First-principles data

compound, symmetry, method, result
tetragonal C3Ge2Si5, "I-4m2, #119", AM05, DOS within ~0.2 eV of E_F 0.158 states/eV per atom
orthorhombic AuV5, "Cmmm, #65", PBEsol, DOS within ~0.2 eV of E_F 0.939 states/eV per atom; arithmetic mean of the Voigt and Reuss shear moduli 77.72 GPa; isotropic Young's modulus in the Voigt–Reuss–Hill (VRH) scheme 206.8 GPa; Hill-averaged Poisson ratio 0.330; polycrystalline P-wave velocity 5.761 km s⁻¹; polycrystalline shear wave velocity 2.901 km s⁻¹
orthorhombic CCr, "Cmcm, #63", PBEsol, DOS within ~0.2 eV of E_F 0.575 states/eV per atom; mean Fermi speed 3.656 10⁵ m/s
cubic AlSc2Tl, "Fm-3m, #225", WC, DOS within ~0.2 eV of E_F 0.657 states/eV per atom; mean Fermi speed 2.967 10⁵ m/s